With r²SCAN, we obtain for Ba<sub>5</sub>Mo<sub>2</sub>N<sub>7</sub> (P-1, triclinic) a compression modulus of 62 GPa.